First-principles data

| crystal | space group | theory | result |
|---|---|---|---|
| SnAs4Se7 | P-3m1 | r²SCAN+rVV10 | Bader partial charge averaged over Sn sites 0.92 e; Bader partial charge averaged over As sites 0.61 e; Bader partial charge averaged over Se sites -0.48 e |
| MgAg6In | P4/mmm | r2SCAN | Bader partial charge averaged over Mg sites 1.56 e; Bader partial charge averaged over Ag sites -0.33 e; Bader partial charge averaged over In sites 0.43 e |
| TbCuS2 | P21/c | r2SCAN | Bader partial charge averaged over Tb sites 1.94 e; Bader partial charge averaged over Cu sites 0.44 e; Bader partial charge averaged over S sites -1.19 e |
| RhPtZnGa | F-43m | r2SCAN | Bader partial charge averaged over Rh sites -0.46 e; Bader partial charge averaged over Pt sites -0.93 e; Bader partial charge averaged over Zn sites 0.62 e; Bader partial charge averaged over Ga sites 0.78 e |